## rhombohedral calcium tin telluride (Ca3Sn4Te7) [R-3m]
DFT-HSE06 results
calculated smallest valence-to-conduction band separation at the same k-point: 1.10 eV

## tetragonal Bi2YO4Cl [P4/mmm]
DFT-HSE06 results
calculated smallest valence-to-conduction band separation at the same k-point: 2.66 eV

## Rb2SnO2 [P212121]
DFT-HSE06 results
calculated smallest valence-to-conduction band separation at the same k-point: 3.08 eV

## orthorhombic titanium oxyfluoride [Cmcm]
DFT-HSE06 results
calculated smallest valence-to-conduction band separation at the same k-point: 4.16 eV

## monoclinic potassium chromium tin sulfide (KCrSnS4) [P2/m]
DFT-HSE06 results
calculated smallest valence-to-conduction band separation at the same k-point: 2.36 eV

## rhombohedral yttrium indium sulfide (YInS2) [R-3m]
DFT-r2SCAN results
calculated smallest valence-to-conduction band separation at the same k-point: 2.28 eV

## tetragonal ScCN2F [P4/mbm]
DFT-HSE06 results
calculated smallest valence-to-conduction band separation at the same k-point: 4.59 eV
ρ_calc: 2.52 g/cm³
E_compound − E_competing phases: 53 meV/atom

## K2ZrH6 [P-62m]
DFT-HSE06 results
calculated smallest valence-to-conduction band separation at the same k-point: 4.99 eV

## trigonal potassium tantalum tungsten oxide (K2Ta2WO9) [P31m]
DFT-HSE06 results
calculated smallest valence-to-conduction band separation at the same k-point: 3.91 eV
calculated band gap including spin-orbit coupling: 3.26 eV

## RaPbW2O8 [C2]
DFT-HSE06 results
calculated smallest valence-to-conduction band separation at the same k-point: 5.26 eV

## NiAs-type barium oxide
DFT-HSE06 results
calculated smallest valence-to-conduction band separation at the same k-point: 3.84 eV
ρ_calc: 6.23 g/cm³
measured: BaO (NaCl type, Fm-3m): smallest direct gap 3.98 eV (single crystal, 2 K, direct gap at X point); BaO (halite type, Fm-3m): density 6.02 g/cm³

## trigonal AlCaGeH [P3m1]
DFT-HSE06 results
calculated smallest valence-to-conduction band separation at the same k-point: 1.79 eV
ρ_calc: 3.28 g/cm³
E_compound − E_competing phases: -1 meV/atom

## orthorhombic barium indium telluride (BaIn2Te4) [Ama2]
DFT-HSE06 results
calculated smallest valence-to-conduction band separation at the same k-point: 2.23 eV

## tetragonal aluminum tetraoxycarbide [I-4]
DFT-r2SCAN results
calculated smallest valence-to-conduction band separation at the same k-point: 4.15 eV

## orthorhombic lithium strontium arsenide (LiSrAs) [Pnma]
HSE06+D3 results
calculated smallest valence-to-conduction band separation at the same k-point: 1.58 eV
ρ_calc: 4.38 g/cm³
E_compound − E_competing phases: -87 meV/atom

## cubic CsHgCl3 [Pm-3m]
DFT-HSE06 results
calculated smallest valence-to-conduction band separation at the same k-point: 2.02 eV